Crystal; System; Theory; Remark; Energy change on moving the solute from a substitutional site in bulk NiAl to the segregation site [eV]
Si in place of Ni at the Σ = 7 (321) symmetric tilt grain boundary (tilt axis [-111]) in CsCl-type NiAl; substituting for Ni 2.1 Å from the boundary plane, one solute atom per 0.92 nm²; DFT-r2SCAN; not checked against measurements; -0.83